Relaxed structures from a DFT study of Mg on Si's site at the Si core of the Frank partial of vacancy type in SiC (P63mc)

They can include metastable forms and reference structures, such as a clean host or a free molecule. Learned potentials proposed many of the starting structures, and made any amorphous part.

The defect in the dipole's cell (C360MgSi359), relaxed in r2SCAN:
720
Lattice="15.9459 -19.0004 0.0069 16.0182 19.0004 0.1043 0 0 12.3107" pbc="T T T"
C 15.931 -9.077 0.031
C 14.189 -6.492 0.05
Si 15.975 -5.934 0.068
Si 21.212 -5.884 0.082
C 16.027 -4.061 0.105
C 21.27 -3.997 0.098
C 10.708 -3.71 0.068
Si 17.791 -3.442 0.111
Si 12.546 -3.337 0.104
C 17.862 -1.566 0.149
Si 21.293 -0.899 0.128
C 8.989 2.869 0.12
Si 21.244 3.983 0.147
C 10.688 5.612 0.117
Si 7.119 5.759 0.068
C 21.276 5.843 0.108
C 16.009 5.932 0.124
Si 12.456 6.381 0.12
Si 17.769 6.573 0.115
C 7.128 7.667 0.066
C 12.471 8.257 0.097
C 17.771 8.464 0.091
Si 10.659 8.692 0.089
Si 15.994 9.08 0.091
C 10.672 10.567 0.069
C 12.687 -1.511 0.187
Si 10.977 -0.868 0.236
Si 16.122 -0.936 0.161
C 16.117 0.93 0.193
Si 14.382 1.552 0.208
Si 19.515 1.558 0.219
C 14.29 3.412 0.163
C 19.485 3.425 0.156
Si 10.731 3.753 0.155
Si 16.027 4.059 0.153
C 11.041 0.92 0.295
C 21.247 0.923 0.295
Si 9.221 1.028 0.398
Si 6.359 0.234 1.223
C 4.497 -0.356 1.344
C 8 -3.319 1.406
C 2.636 -2.902 1.443
Si 4.463 -2.305 1.417
Si 0.801 0.325 1.424
C 25.262 0.273 1.366
C 16.787 -16.753 1.468
C 18.619 -14.2 1.519
C 13.227 -14.055 1.5
Si 15.03 -13.496 1.512
Si 20.408 -13.513 1.547
C 15.038 -11.577 1.542
C 9.73 -11.114 1.518
Si 13.283 -10.831 1.536
C 7.946 -8.394 1.501
Si 11.512 -8.153 1.538
C 6.168 -5.677 1.476
Si 7.972 -5.226 1.462
Si 23.987 -1.176 1.547
C 30.905 -0.306 1.537
Si 27.204 0.478 1.487
C 6.351 2.288 1.479
Si 2.67 2.88 1.468
C 20.401 -11.586 1.574
Si 18.609 -10.993 1.561
C 18.595 -9.094 1.581
C 13.262 -8.938 1.554
C 23.918 -8.701 1.6
Si 16.828 -8.458 1.577
Si 22.089 -8.285 1.597
C 16.835 -6.568 1.604
C 21.925 -6.483 1.611
C 11.516 -6.27 1.557
Si 18.607 -5.946 1.614
Si 13.335 -5.835 1.592
Mg 23.832 -5.682 1.597
C 18.65 -4.065 1.642
C 13.394 -3.985 1.638
Si 15.178 -3.42 1.65
Si 20.4 -3.407 1.641
C 23.935 -3.437 1.59
Si 25.676 -3.164 1.587
Si 9.817 -3.011 1.61
C 29.129 -2.927 1.566
C 27.356 2.478 1.564
Si 29.187 3.008 1.575
Si 8.038 3.315 1.632
Si 23.875 3.773 1.581
C 8.029 5.225 1.618
C 23.933 5.622 1.59
Si 25.753 5.986 1.601
Si 9.773 6.111 1.646
Si 20.414 6.505 1.644
C 9.793 7.994 1.628
Si 7.979 8.413 1.605
C 15.126 8.426 1.635
C 20.42 8.387 1.622
Si 23.996 8.715 1.609
Si 13.33 8.946 1.631
Si 18.658 9.076 1.625
C 13.327 10.848 1.608
C 18.647 10.975 1.606
Si 11.514 11.295 1.602
Si 22.205 11.412 1.602
Si 16.864 11.633 1.604
C 11.502 13.227 1.589
C 16.851 13.556 1.582
Si 13.229 14.088 1.58
Si 18.647 14.173 1.576
Si 14.992 16.756 1.554
C 15.271 -1.555 1.698
C 20.478 -1.539 1.684
Si 13.544 -0.915 1.724
Si 18.713 -0.937 1.694
Si 16.946 1.564 1.732
C 11.677 3.325 1.706
C 22.089 3.345 1.691
C 16.89 3.44 1.696
Si 13.407 3.994 1.697
Si 18.633 4.06 1.691
C 13.371 5.844 1.663
C 18.639 5.933 1.658
Si 15.124 6.539 1.659
C 9.948 -1.179 1.804
C 13.563 0.928 1.757
C 18.682 0.929 1.75
Si 11.824 1.51 1.808
Si 22.14 1.502 1.872
C 8.763 -0.067 2.046
C 7.283 -0.558 2.611
Si 24.487 1.207 2.846
Si 7.183 -2.51 2.9
Si 3.573 0.308 2.916
C 14.046 -16.697 3.005
Si 15.88 -16.098 3.013
C 15.914 -14.175 3.046
Si 12.379 -13.311 3.044
Si 8.847 -7.854 3.04
C 8.832 -5.954 3.019
Si 5.318 -4.949 3.007
C 5.35 -3.004 2.967
C 1.727 -0.324 2.953
C 3.59 2.239 2.999
Si 5.408 2.913 3.026
Si 17.715 -13.555 3.061
C 17.716 -11.637 3.093
C 12.38 -11.396 3.07
Si 15.942 -10.972 3.086
Si 21.263 -10.88 3.125
Si 10.636 -10.578 3.059
C 15.931 -9.077 3.108
C 21.244 -9.003 3.138
C 10.598 -8.686 3.07
Si 14.175 -8.371 3.1
Si 19.469 -8.43 3.132
Si 24.806 -7.987 3.147
C 14.189 -6.492 3.128
Si 15.975 -5.934 3.147
Si 21.212 -5.885 3.145
Si 10.659 -5.574 3.095
C 10.708 -3.71 3.145
Si 28.209 -2.316 3.112
C 28.085 -0.279 3.051
Si 29.981 0.356 3.076
C 24.698 3.042 3.083
Si 26.544 3.299 3.111
C 5.385 4.875 3.079
C 26.597 5.224 3.135
Si 7.12 5.759 3.142
Si 23.075 6.318 3.138
C 7.128 7.666 3.14
C 23.079 8.193 3.145
C 10.672 10.567 3.139
C 21.308 10.842 3.143
C 15.981 10.983 3.147
Si 14.181 11.555 3.143
Si 19.543 11.585 3.141
C 14.161 13.498 3.123
C 19.535 13.505 3.119
Si 15.941 14.188 3.117
C 15.916 16.118 3.097
Si 17.739 16.751 3.084
C 19.443 -6.543 3.174
Si 26.526 -5.322 3.167
C 16.027 -4.061 3.182
C 21.27 -3.997 3.166
Si 17.792 -3.442 3.187
Si 12.546 -3.337 3.181
Si 22.984 -3.276 3.198
C 26.535 -3.291 3.155
C 17.863 -1.565 3.229
C 23.096 -1.383 3.176
Si 16.123 -0.936 3.239
Si 21.303 -0.896 3.248
C 8.989 2.869 3.197
C 14.29 3.412 3.241
C 19.484 3.426 3.234
Si 10.731 3.753 3.232
Si 21.243 3.984 3.225
Si 16.027 4.059 3.232
C 10.688 5.612 3.193
C 21.276 5.844 3.183
C 16.009 5.932 3.202
Si 12.456 6.381 3.197
Si 17.769 6.573 3.194
C 12.471 8.257 3.175
C 17.771 8.464 3.169
Si 10.659 8.692 3.162
Si 21.324 8.952 3.156
Si 15.994 9.08 3.169
C 24.896 -6.16 3.281
C 12.687 -1.511 3.265
Si 10.977 -0.868 3.314
C 16.118 0.93 3.272
Si 14.382 1.552 3.286
Si 19.518 1.56 3.299
C 11.041 0.92 3.372
C 21.253 0.928 3.379
Si 9.221 1.028 3.475
Si 6.359 0.233 4.301
C 4.497 -0.356 4.422
C 25.272 0.447 4.442
C 16.787 -16.753 4.546
Si 7.972 -5.226 4.539
C 8 -3.319 4.484
C 2.636 -2.902 4.521
Si 4.464 -2.305 4.495
Si 0.801 0.325 4.503
Si 2.669 2.88 4.546
C 18.619 -14.2 4.597
C 13.233 -14.045 4.578
Si 15.033 -13.491 4.59
Si 20.408 -13.515 4.626
C 15.04 -11.574 4.62
C 9.731 -11.11 4.595
Si 18.607 -10.996 4.64
Si 13.285 -10.829 4.613
C 13.262 -8.937 4.631
C 7.946 -8.393 4.578
Si 11.512 -8.153 4.615
C 11.515 -6.27 4.634
C 6.168 -5.677 4.553
C 30.907 -0.306 4.617
Si 27.203 0.523 4.566
C 6.351 2.288 4.556
C 27.37 2.509 4.642
Si 14.993 16.756 4.636
C 20.399 -11.59 4.654
C 18.591 -9.098 4.662
C 23.927 -8.735 4.678
Si 16.824 -8.459 4.657
Si 22.119 -8.299 4.67
C 16.824 -6.569 4.689
C 22.117 -6.429 4.688
Si 18.589 -5.941 4.7
Si 13.334 -5.835 4.669
Si 23.884 -5.711 4.693
C 18.642 -4.064 4.72
C 13.394 -3.985 4.716
C 23.85 -3.878 4.694
Si 15.178 -3.42 4.727
Si 20.393 -3.409 4.719
Si 9.817 -3.011 4.687
Si 25.495 -2.966 4.687
C 29.135 -2.929 4.652
Si 24.221 -1.093 4.65
Si 29.193 3.021 4.654
Si 8.038 3.315 4.709
Si 23.876 3.78 4.652
C 8.03 5.225 4.695
C 23.935 5.628 4.661
C 13.371 5.845 4.741
C 18.64 5.932 4.737
Si 25.754 5.991 4.678
Si 9.776 6.107 4.724
Si 15.124 6.539 4.737
Si 20.415 6.505 4.721
C 9.799 7.99 4.705
Si 7.982 8.39 4.681
C 15.126 8.425 4.713
C 20.42 8.387 4.699
Si 23.996 8.716 4.685
Si 13.33 8.946 4.708
Si 18.658 9.076 4.703
C 13.326 10.846 4.686
C 18.648 10.975 4.684
Si 11.515 11.305 4.677
Si 22.205 11.412 4.679
Si 16.865 11.633 4.682
C 11.541 13.234 4.685
C 16.852 13.556 4.66
Si 13.246 14.091 4.667
Si 18.647 14.173 4.653
C 15.27 -1.554 4.776
C 20.468 -1.545 4.771
Si 13.544 -0.915 4.802
Si 18.711 -0.937 4.776
C 13.563 0.928 4.835
C 18.686 0.928 4.829
Si 16.948 1.564 4.811
C 11.677 3.325 4.783
C 16.891 3.44 4.774
C 22.089 3.354 4.768
Si 13.406 3.994 4.775
Si 18.635 4.058 4.77
C 9.948 -1.179 4.881
Si 11.824 1.51 4.886
Si 22.159 1.511 4.955
C 8.763 -0.067 5.124
C 7.283 -0.559 5.689
Si 24.483 1.271 5.917
C 5.351 -3.004 6.045
Si 7.183 -2.51 5.978
C 1.727 -0.324 6.031
Si 3.573 0.308 5.994
C 14.045 -16.695 6.083
Si 15.879 -16.098 6.091
C 15.914 -14.175 6.124
Si 17.715 -13.556 6.139
Si 12.383 -13.303 6.121
C 12.382 -11.391 6.148
Si 10.637 -10.576 6.137
C 10.598 -8.685 6.148
Si 8.847 -7.854 6.118
C 8.831 -5.954 6.096
Si 5.318 -4.949 6.084
C 28.071 -0.273 6.122
C 3.59 2.238 6.076
Si 5.408 2.912 6.104
C 17.715 -11.639 6.171
Si 15.941 -10.972 6.165
Si 21.264 -10.88 6.199
C 15.929 -9.078 6.187
C 21.25 -8.992 6.208
Si 14.174 -8.37 6.179
Si 19.471 -8.434 6.204
Si 24.796 -8.026 6.217
C 14.185 -6.492 6.208
C 19.473 -6.545 6.229
C 24.801 -6.155 6.242
Si 15.97 -5.933 6.227
Si 21.233 -5.869 6.226
Si 10.658 -5.575 6.172
Si 26.527 -5.268 6.217
C 10.707 -3.71 6.222
Si 22.983 -3.313 6.225
C 26.502 -3.328 6.208
Si 28.172 -2.332 6.181
C 23.144 -1.414 6.199
Si 29.973 0.355 6.152
C 24.698 3.086 6.174
Si 26.547 3.318 6.19
C 5.385 4.873 6.157
C 26.602 5.238 6.213
Si 7.119 5.754 6.221
Si 23.076 6.32 6.216
C 7.128 7.661 6.219
C 23.08 8.195 6.222
C 17.772 8.463 6.247
Si 10.659 8.692 6.241
Si 21.325 8.952 6.234
Si 15.994 9.08 6.247
C 10.665 10.576 6.219
C 21.308 10.842 6.221
C 15.982 10.982 6.225
Si 14.183 11.554 6.221
Si 19.544 11.585 6.219
C 14.171 13.497 6.205
C 19.536 13.505 6.196
Si 15.946 14.187 6.198
C 15.919 16.118 6.176
Si 17.74 16.751 6.163
C 16.024 -4.061 6.26
C 21.249 -3.997 6.25
Si 17.788 -3.439 6.265
Si 12.545 -3.337 6.259
C 17.859 -1.564 6.308
C 12.686 -1.511 6.342
Si 16.121 -0.935 6.318
Si 21.345 -0.913 6.31
C 16.118 0.931 6.349
C 8.988 2.869 6.274
C 14.29 3.412 6.319
C 19.489 3.422 6.311
Si 10.731 3.752 6.309
Si 21.246 3.987 6.303
Si 16.028 4.059 6.309
C 10.688 5.611 6.271
C 21.277 5.846 6.262
C 16.01 5.932 6.28
Si 12.456 6.381 6.275
Si 17.77 6.572 6.272
C 12.469 8.26 6.252
Si 10.977 -0.868 6.391
C 11.04 0.92 6.45
Si 14.382 1.552 6.364
Si 19.531 1.552 6.377
C 21.27 0.916 6.457
Si 9.22 1.028 6.553
Si 6.359 0.233 7.378
C 4.498 -0.356 7.499
C 25.263 0.456 7.502
C 16.787 -16.754 7.624
C 6.168 -5.677 7.632
Si 7.971 -5.226 7.617
C 8 -3.319 7.562
C 2.639 -2.902 7.599
Si 4.465 -2.305 7.572
Si 0.798 0.324 7.579
Si 27.193 0.528 7.636
C 6.351 2.287 7.634
Si 2.669 2.88 7.624
C 18.619 -14.2 7.674
C 13.234 -14.043 7.655
Si 15.033 -13.491 7.667
Si 20.409 -13.515 7.703
C 15.039 -11.574 7.697
C 20.401 -11.586 7.729
C 9.732 -11.107 7.673
Si 18.607 -10.996 7.717
Si 13.285 -10.827 7.691
C 18.594 -9.097 7.736
C 13.261 -8.936 7.71
Si 16.826 -8.459 7.732
C 7.946 -8.394 7.657
Si 11.511 -8.152 7.694
C 11.512 -6.27 7.712
Si 13.33 -5.835 7.747
Si 25.498 -2.972 7.747
C 29.123 -2.933 7.721
Si 24.224 -1.103 7.696
C 30.902 -0.307 7.692
C 27.368 2.515 7.718
Si 29.192 3.023 7.73
Si 23.876 3.795 7.735
C 23.934 5.639 7.745
C 11.511 13.223 7.744
C 16.858 13.555 7.738
Si 13.233 14.088 7.736
Si 18.651 14.173 7.731
Si 14.985 16.754 7.709
C 23.925 -8.739 7.756
Si 22.117 -8.301 7.751
C 16.836 -6.569 7.759
C 22.113 -6.431 7.765
Si 18.604 -5.94 7.769
Si 23.864 -5.706 7.755
C 18.639 -4.064 7.797
C 13.392 -3.985 7.793
C 23.842 -3.881 7.752
Si 15.176 -3.419 7.805
Si 20.387 -3.408 7.796
Si 9.817 -3.011 7.765
C 20.478 -1.545 7.837
Si 18.718 -0.937 7.848
Si 8.038 3.314 7.787
C 22.091 3.355 7.846
Si 18.638 4.056 7.846
C 8.03 5.224 7.773
C 13.371 5.846 7.819
C 18.641 5.931 7.814
Si 25.756 5.997 7.757
Si 9.777 6.106 7.802
Si 15.124 6.54 7.814
Si 20.416 6.505 7.799
C 9.798 7.99 7.784
Si 7.981 8.384 7.761
C 15.125 8.425 7.79
C 20.421 8.387 7.777
Si 23.996 8.716 7.764
Si 13.33 8.946 7.787
Si 18.659 9.076 7.781
C 13.325 10.847 7.763
C 18.649 10.974 7.762
Si 11.514 11.305 7.757
Si 22.205 11.412 7.758
Si 16.866 11.633 7.759
C 15.266 -1.554 7.853
Si 13.541 -0.915 7.879
C 13.562 0.928 7.912
C 18.689 0.928 7.905
Si 16.95 1.563 7.887
C 11.677 3.325 7.861
C 16.892 3.44 7.851
Si 13.406 3.994 7.852
C 9.948 -1.179 7.959
Si 11.823 1.51 7.963
Si 22.162 1.511 8.035
C 8.763 -0.067 8.202
C 7.283 -0.559 8.767
Si 24.479 1.272 8.982
C 5.351 -3.004 9.123
Si 7.184 -2.51 9.056
C 1.727 -0.324 9.108
Si 3.573 0.308 9.071
C 14.045 -16.695 9.159
Si 15.879 -16.098 9.168
C 15.914 -14.175 9.202
Si 17.715 -13.556 9.217
Si 12.383 -13.303 9.199
C 17.715 -11.639 9.248
C 12.382 -11.391 9.226
Si 15.941 -10.972 9.242
Si 10.637 -10.576 9.216
C 10.598 -8.685 9.227
Si 8.847 -7.854 9.196
C 8.831 -5.954 9.175
Si 5.319 -4.949 9.163
C 28.069 -0.272 9.195
Si 29.972 0.355 9.227
C 3.59 2.238 9.154
Si 5.408 2.912 9.182
C 5.385 4.873 9.234
C 15.919 16.118 9.248
Si 17.74 16.751 9.238
Si 21.264 -10.88 9.277
C 15.929 -9.078 9.263
C 21.25 -8.992 9.284
Si 14.173 -8.371 9.256
Si 19.471 -8.434 9.281
Si 24.796 -8.026 9.296
C 14.185 -6.492 9.281
C 19.473 -6.545 9.302
C 24.801 -6.154 9.266
Si 15.969 -5.933 9.298
Si 21.233 -5.869 9.311
Si 10.658 -5.575 9.251
Si 26.527 -5.268 9.284
C 16.024 -4.061 9.337
C 21.248 -3.997 9.326
C 10.707 -3.71 9.301
Si 17.787 -3.439 9.342
Si 12.545 -3.337 9.337
Si 22.983 -3.313 9.278
C 26.501 -3.328 9.28
Si 28.172 -2.331 9.252
C 23.142 -1.414 9.255
C 24.699 3.085 9.252
Si 26.547 3.318 9.267
C 26.602 5.238 9.291
C 10.688 5.611 9.35
Si 7.119 5.755 9.3
C 21.277 5.845 9.341
Si 23.077 6.317 9.299
Si 17.77 6.572 9.348
C 7.128 7.661 9.298
C 23.08 8.193 9.304
C 12.469 8.26 9.33
C 17.771 8.463 9.324
Si 10.659 8.692 9.321
Si 21.325 8.951 9.312
Si 15.994 9.08 9.324
C 10.665 10.576 9.299
C 21.309 10.842 9.299
C 15.982 10.982 9.302
Si 14.183 11.554 9.297
Si 19.544 11.585 9.297
C 14.171 13.497 9.272
C 19.536 13.505 9.275
Si 15.946 14.187 9.27
C 17.857 -1.565 9.378
C 12.686 -1.511 9.42
Si 16.119 -0.935 9.392
Si 21.342 -0.916 9.378
C 16.117 0.931 9.425
Si 14.382 1.552 9.44
C 8.988 2.869 9.353
C 14.29 3.412 9.396
C 19.49 3.421 9.39
Si 10.731 3.752 9.388
Si 21.246 3.986 9.38
Si 16.027 4.059 9.386
C 16.01 5.932 9.357
Si 12.456 6.381 9.353
Si 10.977 -0.868 9.469
C 11.04 0.92 9.528
C 21.266 0.913 9.533
Si 19.528 1.551 9.453
Si 9.22 1.028 9.631
Si 6.359 0.233 10.456
C 8 -3.319 10.64
Si 4.464 -2.305 10.65
C 4.497 -0.356 10.577
C 25.266 0.45 10.568
C 16.787 -16.753 10.701
C 13.233 -14.045 10.732
Si 15.033 -13.491 10.745
C 7.946 -8.394 10.735
C 6.168 -5.677 10.71
Si 7.972 -5.226 10.696
C 2.637 -2.902 10.676
Si 24.221 -1.096 10.742
Si 0.8 0.325 10.656
Si 27.197 0.526 10.708
C 6.351 2.288 10.712
Si 2.669 2.88 10.701
C 18.618 -14.2 10.752
Si 20.408 -13.515 10.78
C 15.04 -11.575 10.775
C 20.399 -11.589 10.805
C 9.73 -11.112 10.752
Si 18.607 -10.996 10.793
Si 13.284 -10.829 10.77
C 18.591 -9.098 10.811
C 13.262 -8.937 10.788
C 23.926 -8.736 10.834
Si 16.824 -8.46 10.808
Si 22.119 -8.299 10.832
Si 11.512 -8.153 10.772
C 16.824 -6.57 10.829
C 22.118 -6.429 10.843
C 11.515 -6.27 10.79
Si 18.588 -5.941 10.838
Si 13.334 -5.835 10.825
Si 23.884 -5.71 10.817
C 23.848 -3.877 10.81
Si 9.817 -3.011 10.843
Si 25.495 -2.967 10.807
C 29.135 -2.928 10.79
C 30.905 -0.306 10.768
C 27.368 2.509 10.795
Si 29.192 3.021 10.807
Si 23.878 3.772 10.819
C 23.936 5.622 10.83
Si 25.755 5.989 10.836
Si 7.982 8.39 10.841
Si 23.996 8.716 10.843
C 13.326 10.846 10.84
C 18.648 10.975 10.839
Si 11.515 11.305 10.837
Si 22.205 11.412 10.836
Si 16.865 11.633 10.837
C 11.543 13.234 10.802
C 16.852 13.556 10.815
Si 13.246 14.092 10.804
Si 18.647 14.173 10.809
Si 14.992 16.757 10.782
C 18.64 -4.065 10.874
C 13.394 -3.985 10.872
Si 15.178 -3.42 10.883
Si 20.39 -3.411 10.873
C 15.27 -1.554 10.931
C 20.46 -1.547 10.902
Si 18.706 -0.938 10.919
Si 8.038 3.315 10.866
C 11.677 3.325 10.939
C 22.09 3.348 10.925
C 16.891 3.44 10.928
Si 13.406 3.994 10.93
Si 18.635 4.058 10.923
C 8.03 5.225 10.852
C 13.371 5.845 10.896
C 18.64 5.932 10.891
Si 9.776 6.107 10.88
Si 15.124 6.539 10.891
Si 20.415 6.505 10.877
C 9.799 7.99 10.862
C 15.126 8.425 10.867
C 20.42 8.386 10.855
Si 13.33 8.946 10.865
Si 18.658 9.076 10.858
C 9.948 -1.179 11.037
Si 13.543 -0.915 10.957
C 13.563 0.928 10.99
C 18.683 0.928 10.981
Si 11.824 1.51 11.041
Si 16.946 1.564 10.963
Si 22.15 1.506 11.109
C 8.763 -0.067 11.28
C 7.283 -0.558 11.844
Si 7.183 -2.51 12.133
Si 3.573 0.308 12.149
Si 24.462 1.208 12.06
C 14.045 -16.697 12.236
Si 15.879 -16.098 12.246
C 24.899 -6.162 12.225
Si 5.318 -4.949 12.24
C 5.35 -3.004 12.2
C 1.726 -0.324 12.185
C 3.59 2.239 12.232
C 15.914 -14.175 12.279
Si 17.715 -13.555 12.295
Si 12.378 -13.312 12.276
C 17.716 -11.637 12.326
C 12.379 -11.397 12.303
Si 15.942 -10.972 12.32
Si 10.636 -10.579 12.294
C 10.598 -8.687 12.304
Si 14.175 -8.371 12.334
Si 8.847 -7.854 12.274
C 8.832 -5.954 12.252
Si 10.659 -5.575 12.328
Si 26.528 -5.324 12.333
Si 22.979 -3.274 12.303
C 26.537 -3.293 12.329
Si 28.208 -2.316 12.32
C 23.082 -1.379 12.277
C 28.079 -0.277 12.269
Si 29.979 0.357 12.304
Si 5.408 2.913 12.26
C 24.697 3.031 12.349
Si 26.543 3.294 12.348
C 5.385 4.875 12.312
C 15.916 16.118 12.327
Si 17.739 16.751 12.316
Si 21.263 -10.879 12.351
C 21.244 -9.002 12.354
Si 19.469 -8.43 12.354
Si 24.806 -7.987 12.366
C 19.443 -6.543 12.357
C 26.596 5.221 12.37
Si 23.076 6.316 12.375
C 23.079 8.192 12.38
Si 21.324 8.951 12.39
C 21.308 10.842 12.377
C 15.981 10.983 12.379
Si 14.181 11.555 12.375
Si 19.543 11.585 12.374
C 14.161 13.498 12.355
C 19.535 13.505 12.352
Si 15.941 14.188 12.351
